First-principles data

CuAl2 (space group I4/mcm, no. 140), Co_{Al} defect, rich limits from the elemental reference phases or the onset of spontaneous vacancy formation, neglecting secondary compound phases by PBEsol on r2SCAN geometries (remark: not checked against measurements) => solution energy (Cu-rich, Co from bulk Co) 0.50 eV, solution energy (Al-rich, Co from bulk Co) 0.76 eV
IrAl (space group Pm-3m, no. 221), P bound to the Al vacancy, P coordination: 8 Ir + 6 Al, vacancy E_f included, P ref.: PH3 with H2 evolved, Al ref.: pure element by RPBE on rescaled r2SCAN geometries (remark: not checked against measurements; the real crystal is probably full of vacancies, unlike this ideal one) => solution energy (without zero-point energy) 3.43 eV, solution energy (with zero-point energy from r2SCAN) 3.23 eV